Calculated properties

Q: What does HISS give for the Lu-vacancy pair (LuHf–VO) in m-HfO₂ (O sublattice position coordinated by 3 Hf atoms, mean separation 2.08 Å, total spin magnetization 1 μB (charge state 0), 0 μB (charge state -1)) (remark: such barriers missed their lab check, and real ones can be far lower)?
A: The classical barrier for electron capture at charge state 0 (configuration-coordinate diagram) is 0.04 eV and the nonradiative electron capture barrier in the Marcus approximation, charge state 0 before capture is 0.03 eV.

Q: What does r2SCAN+rVV10 give for the reaction NH3 → NH2* + H* (dissociative adsorption) on Al(111) clean surface (lateral cell area of 1.10 nm²)?
A: The d(H–N) at the TS (bond cleaved) is 1.57 Å and the ν_i(TS), lower bound is 1261 cm-1.

Task: estimate the HSE06 result for Co on Hf's site in HfSiO4 (I41/amd) (charge 0, spin 5/2, about Cs symmetry, nucleus: O with 1 Si at 1.62 Å, 1 Co at 2.10 Å and 1 Hf at 2.10 Å, 2.1 Å from the atom with the most spin, mean of 2 alike).
Answer: oxygen-17 hyperfine interaction tensor eigenvalue closest to zero -5.59 MHz, principal component of A(¹⁷O) with the second-largest magnitude -6.32 MHz, ¹⁷O principal hyperfine coupling constant (largest in magnitude) -20.5 MHz and core-polarization contribution to the ¹⁷O isotropic hyperfine coupling constant 3.68 MHz

Task: estimate the HSE06 ΔSCF on r2SCAN+rVV10 geometries result for a Zr atom (bonded to 3 N and 5 C, and to As of the surface) of intact adsorbed ZrCp(NMe2)3 on clean GaAs(110) slab (surface coverage 0.74 nm⁻²) (remark: its lab check passed, but had no case like this; its calibration, in a metal, may not carry over; less sure for a transition metal in a compound).
Answer: E_B(Zr 3d5/2) (adsorbate-free surface E_vac = 0, calibrated to one experimental line) 185.77 eV

Task: estimate the PBEsol result for the band of the O-H stretch of hydrogen-bonded OH bonded to Si (the lower in wavenumber of 2 such; one mode per cell) at the reacting site after the step Sn-O-H* + HfCl4 → Sn-O-HfCl3* + HCl (earlier: SnCl4 binds at O-H and loses Cl as HCl, then H2O replaces the grafted group's Cl with OH, releasing HCl (three times)) on α-cristobalite SiO₂(101) surface with 4.9 single silanol groups per nm² (A_cell = 1.6 nm²) (remark: the product may have lower forms).
Answer: mean bond distance of the stretching bonds 0.989 Å

Task: estimate the CCSD(T)//ωB97X-D3(BJ) result for the gas-phase dissociative ionization e⁻ + CrCpF → CrCp + F⁺ + 2 e⁻ (remark: not checked against measurements).
Answer: thermochemical threshold E_th(0 K) 23.16 eV

Q: What does HSE06 ΔSCF on r2SCAN geometries give for a vacancy of O next to interstitial H in cubic Sc2O3 (Ia-3) (charge +1, atom: Sc with 5 O at 2.04 to 2.14 Å and 1 H at 2.17 Å, 2.2 Å from the defect) (remark: such values missed their lab check, which had only other elements; the H fills the vacancy)?
A: The Sc 2p XPS chemical shift vs. the equivalent site in the defect-free crystal is 0.28 eV and the Sc 2p XPS chemical shift vs. the mean of all scandium sites in the defect-free crystal is 0.25 eV.

Q: What does LAK on r2SCAN geometries give for an In atom (with a share of the trapped electrons; neighbours O at 2.09, 2.11 and 2.13 Å; nearest metal Zn at 2.74 Å; 1.59 Å from the defect) at an O vacancy (charge 0; the missing O was bonded to 2 In and 1 Zn; nearest metals In at 1.6 Å, Zn at 1.6 Å, In at 2.1 Å, Zn at 2.9 Å and Zn at 3.2 Å) in amorphous In-Zn oxide (In:Zn = 1:2) (remark: such values missed their lab check, which had only other elements; a learned potential made the glass)?
A: The ¹¹⁵In NMR quadrupolar coupling parameter C_Q is -117 MHz and the electric-field-gradient (EFG) asymmetry η is 0.34.

Task: estimate the r²SCAN result for a N interstitial (Nᵢ) in zircon-type ZrSiO₄ (in the lowest-energy configuration along its migration path) (remark: a rival form or path lies close; not checked against measurements).
Answer: lowest principal value of the force dipole tensor at defect charge q = -3, Fermi level at the top of the valence band (positive when it dilates the crystal) 4.5 eV, intermediate principal component of the defect elastic dipole in charge state -3, Fermi energy at the valence-band maximum, positive for a defect that expands the host 6.6 eV and P_max(q = -3, E_F = E_VBM), largest eigenvalue of the elastic dipole tensor (positive = expansion) 19.8 eV

Q: What does r²SCAN give for bulk Ge (Fd-3m) containing Zn_Ge defects at a site fraction of 1.56% (6.8×10²⁰ cm⁻³) (neutral dopants arranged periodically, fixed undoped r2SCAN cell, without spin-orbit interaction, E_c evaluated at L) (remark: not checked against measurements)?
A: The doping-induced shift of the lowest sublevel of the split valence band edge is -0.803 eV, the spectral weight of the lowest sublevel of the split valence band edge is 8 %, the doping-induced shift of the second-lowest VBM-derived level is 0.197 eV and the Bloch spectral weight of the second level of the split VBM in order of increasing energy is 90 %.

Q: What does rev-vdW-DF2 give for the band of the bend of CH bonded to two C and Pt (mixed with the C-C stretch of CH bonded to two C and Pt; the 3rd highest in wavenumber of 6 such; one mode per cell) at the reacting site after the step Pt(MeCp)Me3 → C9H15Pt* + H* (Pt(MeCp)Me3 dissociates at a C-H bond of the ring's methyl) on Ir(111), with a quarter layer of O in fcc hollows (2×2) (A_cell = 1.0 nm²) (remark: not checked against measurements; the product may have lower forms)?
A: The IR intensity per cell with the field normal to the surface is 0.6 km/mol.

Task: estimate the HISS + transition-state theory with a kT/h prefactor result for an S vacancy near the interface of amorphous Al2O3 on monolayer MoS2 (1.5 Å into the monolayer MoS2 from interface 2, total charge +1, reaction: H in the S vacancy → the vacancy + H on a nearby anion) (remark: one path at one site in one model; not checked against measurements).
Answer: log10 of the ZPE-corrected forward rate constant in s⁻¹ at 125 °C -8.4, log10 of the ZPE-corrected forward rate constant in s⁻¹ at 400 °C 0.5, base-10 logarithm of the reverse rate constant (s⁻¹) including zero-point energy at 125 °C -25.8 and base-10 logarithm of the reverse rate constant (s⁻¹) including zero-point energy at 400 °C -9.7

Task: estimate the transition-state theory with Eckart tunneling on ωB97M-V//ωB97X-D3(BJ) result for the gas-phase reaction MoO2(acac)2 + cyclo[NHSiH2NHSiH2] → MoO(cyclo[NSiH2NHSiH2])(acac)2(OH) (second reactant: a molecular model of a silazane ring of two Si; surface modeled: silicon nitride; acac: acetylacetonate) (remark: not checked against measurements; a structure keeps a stray imaginary mode).
Answer: log10 of the high-pressure-limit rate constant (cm³ molecule⁻¹ s⁻¹) at 100 °C -33.4, log10 of the high-pressure-limit rate constant (cm³ molecule⁻¹ s⁻¹) at 200 °C -30.0, log10 of the high-pressure-limit rate constant (cm³ molecule⁻¹ s⁻¹) at 300 °C -27.6 and log10 of the high-pressure-limit rate constant (cm³ molecule⁻¹ s⁻¹) at 400 °C -25.9

Q: What does ωB97M-V//ωB97X-D3(BJ) give for the entrance-channel complex of the gas-phase WH₂(O)F₂ + AlH₃ → WH₃(O)F + AlH₂F exchange reaction (spin multiplicity 1) (remark: not checked against measurements)?
A: The ΔH_298 with respect to the isolated reactants is -151.2 kJ mol⁻¹.

Q: What does RPBE give for In (I4/mmm, No. 139) (body-centred tetragonal structure, in shear on (011) along [11-1], other stresses relaxed) (remark: not checked against measurements; in r2SCAN the structure is unstable, or nearly so, even before it's strained; so low a stress is rough, and there may be a later peak; the functionals may not fail in the same way; earlier instabilities weren't tested)?
A: The engineering shear strain γ at the ideal shear strength is 19.9 %.

Task: estimate the ωB97X-D3(BJ) result for the transition state of the gas-phase protolysis Ru(C2H5)Cp(CO)2 + CH3SH → Ru(C2H5)(CH3S)(CO)2 + CpH (on the singlet potential energy surface).
Answer: bond-breaking Ru···C distance 2.43 Å, Mayer bond order of the breaking Ru–C bond 0.62, bond-breaking H···S distance 1.62 Å, Mayer bond order of the breaking H–S bond 0.48, forming Ru–S bond length 2.38 Å and Mayer bond order (MBO) of the Ru–S bond being formed 0.71

Q: What does DD-r2SCAN give for Sr on La's site in hexagonal La2O3 (P-3m1) (net spin 2 μB at charge +1 and 1 μB at charge 0) (remark: the same atoms are lower as another defect; such values missed their lab check)?
A: The vertical luminescence energy for conduction-band electron capture, initial defect charge +1 is 3.99 eV.

Task: estimate the LDA result for monoclinic HfO₂, space group P21/c, with Ca on 3.12% and W on 3.12% of cation sites (σ = 0, single SQS configuration, Hf₃₀CaWO₆₄) (remark: not checked against measurements).
Answer: total energy relative to the ferroelectric orthorhombic phase (Pca21) -44.6 meV per formula unit

Q: What does rev-vdW-DF2 give for an ordered monolayer of the thiol C11H22S (R-SH → RS* + ½ H2, R = undec-10-enyl) on bare Ni(111) surface (2-molecule cell, 5.5 molecules/nm²) (remark: this kind of calculation missed its lab check; such tilts were far too large)?
A: The mean polar angle of the tail axes w.r.t. the surface normal is 20.5 deg.

Task: estimate the HSE06 on r2SCAN geometries result for an O atom (bonded to 1 In, 2 Ga and 1 Zn; 2.95 Å from the defect) at an O vacancy with one H 2.3 Å away (charge -1; as H on metal; the missing O was bonded to 2 In and 1 Zn; the metals nearest to the vacant site are In at 1.6 Å, In at 1.8 Å, Zn at 2.3 Å, Zn at 2.8 Å and Zn at 3.3 Å) in amorphous In-Ga-Zn-O (In:Ga:Zn = 2:1:2) (remark: such values missed their lab check; a learned potential made the glass; metals trap two of the electrons, and in HSE06 such forms are almost never as stable as charge +1).
Answer: ¹⁷O C_Q -2.27 MHz

Q: What does CCSD(T)//ωB97X-D3(BJ) give for the reaction CrO₂Cl₂ + CH₃CH(CH₃)OH → CrO₂(CH₃CH(CH₃)O)Cl + HCl in the gas phase (remark: the same calculation in ωB97M-V missed its lab check on activation energies; its basis overbinds saddles with such heavy atoms, so the barrier is probably too low)?
A: The activation enthalpy at 298 K relative to the separated reactants on the singlet surface is 40.8 kJ mol⁻¹.

Q: What does PBEsol + Kubo-Greenwood give for Rh₆₅Ti₃₅ as a non-crystalline solid (melt-and-quench structure, atoms held fixed) (remark: the same calculation in r2SCAN missed its lab check on glasses; one sample is partly crystalline; a learned potential made the glass)?
A: The residual electrical resistivity is 164 μΩ-cm.

Task: estimate the PBEsol result for Ag_2 cluster on the clean RuO₂(110) surface (lowest-energy flat-lying configuration) (remark: the slab's magnetism may be an artefact).
Answer: d_min(Ag-Ag) in the cluster 2.56 Å, shortest interatomic distance to O in the surface 2.16 Å, q_B(cluster) 0.52 e, Hirshfeld net spin population N↑ − N↓ of the cluster 0.0 μ_B and cluster–support adhesion energy, E_adh (gas-phase cluster fixed in the adsorbed geometry as reference, positive for binding) 2.47 eV

Q: What does LDA give for Y/V co-doped tetragonal HfO₂ (P42/nmc) with 3.12% Y and 3.12% V on the cation sites (σ = 0, single SQS configuration, Hf₃₀YVO₆₄) (remark: not checked against measurements; the tetragonal cell is distorted, and is tetragonal only on average; the cell is held, and may deform if free)?
A: The ε_∞ (mean) is 5.23.

Task: estimate the r²SCAN result for Ta on Hf's site next to a vacancy of O in HfZrO4 (Pc) (polar orthorhombic phase, Hf and Zr in alternate (001) planes, charge -1, on the O site with 2 Hf at 2.12 to 2.24 Å and 2 Zr at 2.15 to 2.26 Å) (remark: such values missed their lab check).
Answer: initial-state O 1s core-level shift (ΔBE) from pristine bulk for one atom in the shell 3.2 Å from the defect center, ranked 2nd of the shell's 3 site classes by decreasing value -0.24 eV, initial-state O 1s core-level binding-energy shift relative to the perfect crystal (single atom 3.2 Å from the defect center, highest value among 3 inequivalent sites at that distance) -0.04 eV, initial-state chemical shift of the oxygen 1s binding energy for one atom 3.5 Å from the centre of the defect, referenced to the perfect lattice -0.13 eV, initial-state chemical shift of the oxygen 1s binding energy for one atom 3.6 Å from the centre of the defect, referenced to the perfect lattice -0.07 eV, initial-state chemical shift of the oxygen 1s binding energy for one atom 3.7 Å from the centre of the defect, referenced to the perfect lattice -0.21 eV and initial-state chemical shift of the oxygen 1s binding energy for one atom 3.9 Å from the centre of the defect, referenced to the perfect lattice -0.10 eV

Q: What does HSE06 on r2SCAN geometries give for a Ga atom (bonded to 4 O; 3.41 Å from the defect) at interstitial H (charge +1; as a hydroxyl; nearest metals Zn at 2.5 Å, In at 2.7 Å, Zn at 3.0 Å, Zn at 3.1 Å and Ga at 3.4 Å) in low-density a-InGaZnO₄ (ρ = 5.24 g/cm³) (remark: such values missed their lab check; a learned potential made the glass; includes a lasting rearrangement of the glass)?
A: The nuclear quadrupole coupling constant C_Q of ⁷¹Ga is -13.7 MHz.

Task: estimate the RPBE//rev-vdW-DF2 result for the loss of one H atom from adsorbed CH₂ to the Co/Si-terminated CoSi₂(110) surface, leaving CH* and H* (remark: not checked against measurements).
Answer: reaction energy E_rxn, non-interacting separate adsorbates 0.45 eV

Q: What does HSE06 on r2SCAN geometries give for an In atom (bonded to 6 O; to 5 O without the defect; 2.31 Å from the defect) at interstitial H (charge -1; as a hydroxyl; nearest metals In at 2.3 Å, Zn at 2.4 Å, In at 2.5 Å, In at 2.7 Å and In at 2.9 Å) in amorphous In-Ga-Zn-O (In:Ga:Zn = 10:1:1) (remark: such values missed their lab check, which had only other elements; a learned potential made the glass; it may ionize in a larger cell; metals trap two of the electrons, and in HSE06 such forms are almost never as stable as charge +1; includes a lasting rearrangement of the glass)?
A: The ¹¹⁵In NMR quadrupolar coupling parameter C_Q is 390 MHz.

Task: estimate the r²SCAN result for an O atom (bonded to 2 In, 1 Ga and 1 Zn; 4.00 Å from the defect) at interstitial H (charge -1; as a hydroxyl; nearest metals Ga at 2.4 Å, Ga at 2.7 Å, Ga at 2.7 Å, Zn at 2.7 Å and Zn at 2.7 Å) in amorphous In-Ga-Zn-O (In:Ga:Zn = 1:3:2) (remark: not checked against measurements; a learned potential made the glass; metals trap two of the electrons, and in HSE06 such forms are almost never as stable as charge +1; includes a lasting rearrangement of the glass; without the cell's charged background, about 0.2 eV higher per unit of positive charge; with the core hole its sign may differ).
Answer: O 1s binding energy shift in the initial-state approximation, relative to the O mean in the pristine film 0.30 eV and change in the atom's initial-state O 1s binding energy on introducing the defect 0.07 eV

Q: What does PBE0-D3(BJ) on a saddle from the learned potential OrbMol-v2 give for the reaction of Nb(OH)₃Cl₂ with H₂O to form Nb(OH)₄Cl and HCl in the gas phase (remark: not checked against measurements; DFT didn't confirm this saddle)?
A: The electronic energy of the transition state for step 2 of 2 on the singlet pathway relative to the separated reactants is -9.6 kJ mol⁻¹.

Task: estimate the r2SCAN+rVV10//rev-vdW-DF2 result for CH₃OH* → CH₃* + OH* on N(CH₃)₂/Mo(110) (N(CH₃)₂ precoverage = 4.5 nm⁻²) (lateral cell area: 1.12 nm²) (remark: not checked against measurements; the layer rearranges into a higher form than its reference, and a lower one may exist).
Answer: reaction energy E_rxn, non-interacting separate adsorbates -1.91 eV

Q: What does r2SCAN+rVV10 give for a zero-bias MIM junction of FE Hf₀.₅Zr₀.₅O₂(001) (Pca2_1) with Mo(110) on both sides (8 cation planes thick, ordered alloy, bcc Mo strained to fit the film, abrupt single-domain model, polarization counted from cubic fluorite, with V in place of all the outermost cations and 1/2 O added for each outermost cation at its top interface, polarized away from the top interface, at the interface that the polarization points away from) (remark: not checked against measurements; the film reconstructed here)?
A: The areal number density of film O to electrode Mo contacts is 29.0 per nm², the d_min(O_film–Mo_electrode) is 2.03 Å, the avg. contact length, film O to electrode Mo is 2.15 Å, the areal number density of film V to electrode Mo contacts is 20.2 per nm², the shortest contact distance between film V and electrode Mo atoms is 2.73 Å and the avg. contact length, film V to electrode Mo is 3.25 Å.